Relaxed structures from a DFT study of the aqueous equilibrium [Fe(C2O4)(H2O)4] ⇌ [Fe(C2O4)(OH)(H2O)3]⁻ + H⁺; ligand, in any protonation state: oxalate

They can include metastable forms and fragments. Learned potentials proposed many of the starting structures.

A dissolved species (2 C, 1 Fe, 5 H and 7 O atoms, charge -1, quintet), relaxed in B3LYP-D4 in a continuum of water:
15
pbc="F F F"
Fe 0.178 0.466 0.295
O 0.413 -1.604 0.266
C -0.638 -2.312 0.43
O -0.677 -3.55 0.456
C -1.971 -1.495 0.608
O -1.839 -0.232 0.539
O -3.032 -2.112 0.796
O 0.359 1.715 1.742
O 2.207 0.56 -0.597
O -0.441 1.258 -1.612
H 0.135 1.88 -2.086
H 1.212 2.17 1.788
H 2.928 0.208 -0.052
H -1.341 1.611 -1.693
H 2.508 1.438 -0.881

A dissolved species (2 C, 1 Fe, 7 H and 8 O atoms, charge -1, quintet), relaxed in B3LYP-D4 in a continuum of water:
18
pbc="F F F"
Fe -0.138 0.528 0.175
O 1.994 0.086 0.236
C 2.33 -1.083 -0.125
O 3.488 -1.535 -0.171
C 1.136 -2.015 -0.55
O -0.019 -1.478 -0.488
O 1.373 -3.18 -0.907
O -2.359 0.314 -0.288
O -0.448 -0.394 2.266
O 0.099 1.212 -1.957
O -0.253 2.298 0.991
H -0.961 0.186 2.851
H -0.24 3.031 0.36
H -2.907 0.311 0.513
H -0.553 1.863 -2.262
H 0.962 1.609 -2.155
H -2.545 -0.537 -0.715
H -0.96 -1.217 2.225

A dissolved species (2 C, 1 Fe, 9 H and 9 O atoms, charge -1, quintet), relaxed in B3LYP-D4 in a continuum of water:
21
pbc="F F F"
Fe 0.131 -0.484 0.859
O 0.41 0.409 -1.054
C -0.187 1.462 -1.45
O -0.026 2.606 -0.969
C -1.246 1.263 -2.556
O -2.226 0.532 -2.225
O -1.073 1.828 -3.658
O 2.348 -0.5 1.128
O -0.316 -1.274 2.586
O -2.059 -0.41 0.3
O 0.161 1.669 1.605
O 0.274 -2.423 -0.281
H 2.777 0.337 0.889
H 0.209 2.208 0.778
H -2.462 -1.29 0.333
H 0.442 -1.416 3.169
H 0.051 -2.293 -1.217
H -2.172 -0.103 -0.644
H 2.818 -1.177 0.614
H 0.981 1.864 2.085
H 1.165 -2.809 -0.292

A dissolved species (2 C, 1 Fe, 3 H and 6 O atoms, charge -1, quintet), relaxed in B3LYP-D4 in a continuum of water:
12
pbc="F F F"
Fe -0.451 0.722 0.476
O 1.451 -0.017 0.077
C 1.652 -0.353 -1.14
O 2.701 -0.815 -1.604
C 0.415 -0.142 -2.091
O -0.623 0.35 -1.518
O 0.502 -0.443 -3.284
O -1.178 -1.094 1.355
O -1.012 2.169 1.552
H -2.116 -1.134 1.604
H -0.689 -1.433 2.123
H -0.653 2.189 2.451

A dissolved species (2 C, 1 Fe, 5 H and 7 O atoms, charge -1, quintet), relaxed in B3LYP-D4 in a continuum of water:
15
pbc="F F F"
Fe -0.38 -0.123 0.458
O -0.01 -1.243 -1.337
C 0.129 -0.546 -2.392
O 0.296 -0.983 -3.542
C 0.083 1.01 -2.169
O -0.106 1.379 -0.959
O 0.227 1.768 -3.138
O -1.988 -0.85 1.218
O 1.473 -0.933 1.204
O -0.046 1.459 1.974
H -2.378 -1.582 0.719
H 1.688 -0.858 2.148
H 1.71 -1.838 0.947
H -0.006 1.159 2.896
H -0.693 2.182 1.972

A dissolved species (2 C, 1 Fe, 7 H and 8 O atoms, charge -1, quintet), relaxed in B3LYP-D4 in a continuum of water:
18
pbc="F F F"
Fe 0.348 -0.315 -0.391
O -0.573 1.268 0.674
C -1.395 0.963 1.599
O -2.006 1.769 2.319
C -1.623 -0.58 1.808
O -0.946 -1.331 1.042
O -2.427 -0.953 2.683
O 2.029 -0.056 1.179
O -1.409 -0.155 -1.832
O 1.211 -1.85 -1.233
O 1.383 1.197 -1.654
H 2.286 0.873 1.301
H 2.847 -0.504 0.912
H -1.233 -0.565 -2.693
H -2.184 -0.627 -1.487
H 0.926 -2.708 -0.889
H 0.798 1.774 -2.169
H 1.97 1.8 -1.17

A dissolved species (2 C, 1 Fe, 3 H and 6 O atoms, charge -1, quintet), relaxed in B3LYP-D4 in a continuum of water:
12
pbc="F F F"
Fe -0.129 -0.098 0.968
O -0.51 1.229 -0.584
C 0.47 1.416 -1.384
O 0.469 2.153 -2.378
C 1.772 0.606 -1.027
O 1.675 -0.123 0.024
O 2.773 0.71 -1.741
O -1.17 -1.729 0.036
O -0.579 -0.085 2.802
H -1.164 -2.588 0.489
H -2.096 -1.572 -0.212
H -1.511 0.081 3.008

A dissolved species (2 C, 1 Fe, 9 H and 9 O atoms, charge -1, quintet), relaxed in B3LYP-D4 in a continuum of water:
21
pbc="F F F"
Fe -0.297 0.189 0.924
O -0.069 1.088 -0.959
C -0.164 0.449 -2.06
O -1.234 0.185 -2.641
C 1.18 -0.064 -2.647
O 1.921 -0.697 -1.83
O 1.43 0.17 -3.846
O 1.988 0.407 0.827
O -0.539 -0.612 2.674
O -2.458 0.073 0.137
O -0.599 2.244 1.713
O 0.107 -1.837 -0.102
H 2.447 -0.226 1.4
H -0.013 2.482 2.449
H -2.879 -0.784 0.31
H -0.433 -1.573 2.695
H 0.862 -1.634 -0.706
H -2.348 0.107 -0.835
H 2.134 0.076 -0.088
H -1.495 2.424 2.037
H 0.457 -2.465 0.548

A dissolved species (2 C, 1 Fe, 7 H and 8 O atoms, charge -1, quintet), relaxed in B3LYP-D4 in a continuum of water:
18
pbc="F F F"
Fe -0.268 0.575 0.204
O 1.866 0.121 0.342
C 2.211 -1.05 -0.004
O 3.368 -1.509 0.002
C 1.032 -1.978 -0.477
O -0.121 -1.436 -0.466
O 1.28 -3.144 -0.824
O -2.468 0.399 -0.177
O -0.67 -0.248 2.287
O -0.023 1.16 -1.982
O -0.285 2.408 0.886
H -1.147 -1.092 2.276
H 0.251 3.029 0.374
H -2.926 -0.281 0.343
H -0.467 1.99 -2.217
H 0.907 1.299 -2.223
H -2.697 0.201 -1.099
H 0.159 -0.444 2.754

A dissolved species (2 C, 1 Fe, 7 H and 8 O atoms, charge -1, quintet), relaxed in B3LYP-D4 in a continuum of water:
18
pbc="F F F"
Fe -0.278 0.577 0.188
O 1.858 0.118 0.278
C 2.188 -1.061 -0.056
O 3.343 -1.524 -0.079
C 0.992 -1.993 -0.476
O -0.159 -1.447 -0.438
O 1.225 -3.166 -0.808
O -2.482 0.44 -0.152
O -0.694 -0.25 2.284
O -0.059 1.124 -2.009
O -0.266 2.41 0.868
H -0.911 -1.195 2.244
H 0.407 2.978 0.468
H -2.946 -0.207 0.403
H -0.447 1.986 -2.23
H 0.873 1.198 -2.27
H -2.74 0.218 -1.061
H 0.096 -0.207 2.845

A dissolved species with 12 outer waters (2 C, 1 Fe, 31 H and 20 O atoms, charge -1, quintet), relaxed in B3LYP-D4 in a continuum of water:
54
pbc="F F F"
Fe -0.619 -0.193 0.113
O 1.533 -0.383 0.364
C 2.037 -1.544 0.283
O 3.222 -1.852 0.506
C 1.023 -2.661 -0.137
O -0.185 -2.272 -0.238
O 1.429 -3.816 -0.34
O -2.746 -0.625 0.084
O -0.76 -0.627 2.3
O -0.447 0.034 -2.167
O -0.775 1.813 0.205
H -1.67 -0.404 2.585
H 0.067 2.255 -0.012
H -3.171 -0.203 0.861
H -1.012 0.817 -2.342
H 0.475 0.344 -2.36
H -3.256 -0.354 -0.72
H -0.186 0.004 2.802
O 1.839 2.947 -0.527
H 2.285 2.625 0.295
H 2.11 3.87 -0.638
O 4.96 -0.016 1.63
H 5.623 0.207 0.96
H 4.358 -0.665 1.186
O 2.06 1.039 -2.506
H 2.213 1.47 -3.36
H 2.042 1.773 -1.845
O -3.917 0.112 -2.27
H -3.386 -0.547 -2.776
H -3.382 0.936 -2.297
O 0.628 1.372 3.601
H 1.398 1.542 3.012
H -0.075 1.988 3.298
O -2.171 -1.752 -3.421
H -1.434 -1.201 -3.075
H -2.221 -2.5 -2.782
O -3.313 0.536 2.53
H -2.843 1.405 2.603
H -4.043 0.559 3.166
O -2.128 -3.737 -1.453
H -1.415 -3.272 -0.947
H -2.918 -3.656 -0.898
O -1.603 2.646 2.491
H -1.278 2.382 1.555
H -1.844 3.583 2.444
O -2.164 2.242 -1.972
H -1.965 3.105 -2.361
H -1.668 2.194 -1.09
O 2.676 1.616 1.7
H 2.257 0.854 1.216
H 3.597 1.294 1.814
O 3.945 -4.95 -0.257
H 3.077 -4.484 -0.265
H 3.74 -5.851 -0.548

A dissolved species with 12 outer waters (2 C, 1 Fe, 31 H and 20 O atoms, charge -1, quintet), relaxed in B3LYP-D4 in a continuum of water:
54
pbc="F F F"
Fe -0.409 0.923 0.112
O 1.623 0.143 0.058
C 1.762 -1.025 -0.414
O 2.766 -1.752 -0.306
C 0.511 -1.571 -1.177
O -0.516 -0.831 -1.124
O 0.572 -2.671 -1.76
O -2.6 1.267 -0.144
O -0.824 -0.444 1.835
O 0.01 2.025 -1.796
O -0.198 2.544 1.28
H -1.128 -1.351 1.578
H -1.038 2.816 1.678
H -3.029 1.046 0.714
H 0.229 2.951 -1.531
H -0.772 2.065 -2.402
H -2.955 0.64 -0.809
H -0.04 -0.558 2.434
O -1.929 -3.761 -1.389
H -1.871 -4.727 -1.447
H -1.039 -3.433 -1.661
O 0.67 4.322 -0.466
H 0.321 3.74 0.279
H 0.047 5.061 -0.529
O 3.569 1.54 1.439
H 2.982 1.906 2.137
H 2.933 1.072 0.849
O -1.805 -2.913 1.241
H -1.893 -3.219 0.304
H -2.697 -2.98 1.612
O 2.025 0.699 -3.17
H 1.318 1.187 -2.688
H 1.989 1.048 -4.072
O 1.528 2.224 3.207
H 0.829 2.395 2.49
H 1.43 2.926 3.865
O -2.9 -0.49 -2.28
H -2.039 -0.854 -1.958
H -3.445 -1.246 -2.542
O 3.779 -1.166 2.257
H 3.909 -0.202 2.117
H 3.506 -1.469 1.362
O -2.113 1.85 -3.505
H -2.497 1.009 -3.164
H -2.801 2.517 -3.359
O 2.613 -4.492 -2.161
H 1.933 -3.803 -1.981
H 2.188 -5.093 -2.791
O 1.313 -0.515 3.506
H 1.416 0.466 3.521
H 2.143 -0.837 3.085
O -3.204 0.725 2.492
H -3.842 0.039 2.74
H -2.333 0.261 2.437

A dissolved species with 12 outer waters (2 C, 1 Fe, 29 H and 19 O atoms, charge -1, quintet), relaxed in B3LYP-D4 in a continuum of water:
51
pbc="F F F"
Fe 0.242 0.074 0.241
O 0.717 -1.729 1.307
C -0.245 -2.539 1.496
O -0.191 -3.583 2.165
C -1.589 -2.135 0.799
O -1.549 -1.012 0.183
O -2.569 -2.881 0.877
O 0.531 1.564 1.458
O 2.037 -0.348 -0.905
O -0.377 1.163 -1.545
H 0.369 1.733 -1.839
H -0.211 2.205 1.448
H 2.821 -0.318 -0.285
H -1.184 1.729 -1.444
H 2.19 0.396 -1.527
O 2.786 2.606 0.608
H 1.899 2.288 0.978
H 2.985 3.443 1.051
O 4.018 0.094 0.846
H 3.649 -0.316 1.668
H 3.732 1.034 0.88
O 1.019 -2.644 -2.098
H 1.513 -1.903 -1.68
H 1.655 -3.072 -2.69
O 2.791 -1.103 3.004
H 2.074 -1.476 2.441
H 2.358 -0.325 3.43
O -3.82 -0.006 -0.962
H -3.792 -0.422 -1.856
H -3.045 -0.411 -0.499
O 2.101 2.21 -2.001
H 2.432 2.524 -1.122
H 2.556 2.733 -2.677
O -3.456 -1.297 -3.393
H -3.781 -0.855 -4.192
H -2.469 -1.194 -3.424
O -0.768 -0.906 -3.37
H -0.65 -0.142 -2.762
H -0.189 -1.604 -2.986
O -2.715 2.42 -1.075
H -3.233 1.563 -1.069
H -3.143 2.997 -1.725
O -1.731 3.289 1.359
H -1.504 4.227 1.275
H -2.13 3.047 0.491
O 1.382 1.1 3.911
H 1.036 1.312 2.99
H 1.931 1.859 4.157
O -2.081 -5.422 2.948
H -1.477 -4.721 2.607
H -2.925 -5.245 2.508

A dissolved species with 12 outer waters (2 C, 1 Fe, 29 H and 19 O atoms, charge -1, quintet), relaxed in B3LYP-D4 in a continuum of water:
51
pbc="F F F"
Fe 0.117 0.234 -0.044
O 0.375 -1.832 -0.092
C -0.481 -2.54 0.518
O -0.338 -3.747 0.797
C -1.785 -1.784 0.943
O -1.77 -0.545 0.656
O -2.704 -2.4 1.504
O 0.695 1.522 1.3
O 2.103 0.234 -1.055
O -0.81 1.251 -1.637
H -0.261 2.013 -1.971
H -0.019 1.939 1.822
H 2.67 -0.417 -0.57
H -1.71 1.618 -1.446
H 2.481 1.125 -0.876
O 3.478 -1.589 0.439
H 4.438 -1.685 0.355
H 3.117 -2.511 0.487
O 0.773 3.299 -2.398
H 1.423 3.252 -1.661
H 1.256 2.984 -3.198
O 2.44 -4.138 0.667
H 2.652 -4.683 -0.107
H 1.456 -4.071 0.666
O -3.5 1.283 1.487
H -2.86 0.581 1.192
H -4.22 0.742 1.876
O 2.398 2.838 -0.191
H 3.096 3.309 0.286
H 1.76 2.471 0.498
O -2.032 -5.637 1.885
H -2.87 -5.224 2.14
H -1.498 -4.895 1.516
O -3.308 2.238 -1.085
H -3.505 1.976 -0.154
H -3.308 3.207 -1.081
O 1.79 -0.301 -3.719
H 2.495 -0.905 -3.994
H 1.935 -0.156 -2.752
O 2.567 0.04 2.614
H 1.872 0.601 2.181
H 2.9 -0.534 1.895
O -1.5 2.666 2.805
H -1.61 3.607 2.606
H -2.288 2.229 2.404
O 1.977 2.257 -4.658
H 1.975 1.306 -4.381
H 2.913 2.49 -4.753
O -4.933 -0.973 2.39
H -4.162 -1.489 2.049
H -5.682 -1.258 1.845
